[r2SCAN] (001) pyrite-type iron ditelluride surface, 6.2 Å thick: ionisation energy = 4.9 eV
[BLYP] SrAl2Te4 in P4/nbm, (100) surface, 12.3 Å film: ionisation energy = 5.3 eV